Computed values

[DFT (PBEsol)] Zr2AlN (space group P63/mmc): DOS within ~0.4 eV of EF = 0.380 states/eV per atom
[rev-vdW-DF2] NbW₂MoSe₈ (space group P6̄m2): DOS within ~0.4 eV of EF = 0.251 states/eV per atom
[r2SCAN+D3(BJ)] Hf₃CN₂ (space group I4/mmm): DOS within ~0.4 eV of EF = 0.211 states/eV per atom
[DFT (PBEsol)] YNiAl (space group P6̄2m), neutral nickel antisite on the aluminum site, supercell of 27 atoms: DOS within ~0.4 eV of EF = 0.734 states/eV per atom
[DFT (PBE)] BaPd₂SbBi (space group Pmm2), neutral interstitial bismuth, supercell of 30 atoms: DOS within ~0.4 eV of EF = 0.444 states/eV per atom
[DFT (LDA)] La2SbBi (space group R-3m): DOS within ~0.4 eV of EF = 0.194 states/eV per atom
[vdW-DF-cx] NiAl₃ (space group R3̄m), cadmium-on-aluminum substitution (3-fold site), Cd doping level: 16.7%: DOS within ~0.4 eV of EF = 0.437 states/eV per atom
[DFT (PBEsol)] CoAgAs₄ (space group R3̄m), germanium-on-arsenic substitution (10-fold site), Ge doping level: 6.25%: DOS within ~0.4 eV of EF = 0.447 states/eV per atom
[DFT (PBEsol)] TaNbC₂ (space group P6̄m2), oxygen-on-carbon substitution (next to 6 Ta), sublattice concentration 1/16: DOS within ~0.4 eV of EF = 0.246 states/eV per atom
[DFT (PBE)] CoSn₂ (space group I4/mcm), aluminum-on-tin substitution, sublattice concentration 1/16: DOS within ~0.4 eV of EF = 0.541 states/eV per atom
[DFT (PBEsol)] Cu (space group Fm3̄m): DOS within ~0.4 eV of EF = 0.319 states/eV per atom
[DFT (r2SCAN)] TaC (space group I4/mmm), neutral Ta vacancy, under -1.6% of biaxial strain in the (001) plane, 32-atom cell: DOS within ~0.4 eV of EF = 0.296 states/eV per atom